We ran ωB97M-V//ωB97X-D3(BJ) on the gas-phase reaction e + CCl₂ → CCl + Cl⁺ + 2e and found that its thermochemical threshold energy at 0 K is 16.34 eV. We ran ωB97M-V//ωB97X-D3(BJ) on the gas-phase dissociative ionization e⁻ + (SiMeCl2)2 → CH3SiClSiCl2CH3 + Cl⁺ + 2 e⁻ (parent molecule: 1,1,2,2-tetrachloro-1,2-dimethyldisilane) (remark: not checked against measurements) and found that its thermochemical threshold energy at 0 K is 17.77 eV.